Compound & Functional & Remark & Substitution energy (Mn taken from a free Mn atom, Mo returned to solid Mo) [eV] & Segregation energy (from the like site 5.2 Å deep, negative if this site is favored) [eV] \\
\hline
Mn substituting for one Mo atom at a depth of 2.5 Å in Mo(111) & r²SCAN+rVV10 on rescaled rev-vdW-DF2 geometries & the same calculation in rev-vdW-DF2 missed its lab check on pure metals; its moment differs between functionals, so its structure may too & -2.85 & -0.07 \\